First-principles data

crystal; space group; system; method; valence band maximum below the vacuum level [eV]
Sr3Cu2Sc2O5S2; I4/mmm; (103) surface, ending in Sr over CuO (out of CuScO2) and S, from the bulk band edges; HSE; 3.5
orthorhombic manganese(II) chromate (MnCrO4); No. 63; (1 1 0) slab, top layer O, then Cr and 2 O, from the bulk band edges; r²SCAN+U; 7.8
MnWF6; R-3; (01-12) surface, ending in F over 2 F, from the bulk band edges; HSE; 6.7
orthorhombic silver fluoborate (AgBF4); No. 62; (0 0 1) slab, top layer F, then F and Ag, from the bulk band edges; HSE; 8.9
(1 0 0)-oriented cubic CdZn3Te4 surface; No. 215; top layer half a layer of Zn, then 2 Te, from the bulk band edges; HSE; 5.5
(0 0 1)-oriented orthorhombic W11MoO36 surface; No. 47; top layer half a layer of O, then O, W2O2, O, 2 O, WO, 2 O, O, W2O2, O, 2 O, WO, 2 O, O, W2O2, O, 2 O and WO, from the bulk band edges; HSE; 8.4
(0 0 1)-oriented double perovskite Ca2CrTaO6 surface; -; top layer Ca2O2, then 2 O, from the bulk band edges; r²SCAN+U; 3.7
Zn3Mn3O8; C2/m; (11-1) surface, ending in Mn2O4 over Zn, from the bulk band edges; r²SCAN; 5.5